Task: estimate the SG4 result for a slab cut parallel to the (001) plane of IrBaAs2 (about 11 Å thick (on the ordered crystal's own axes), with Ru for the outermost Ir).
Answer: density of states within about 0.2 eV of the Fermi energy 0.449 states/eV per atom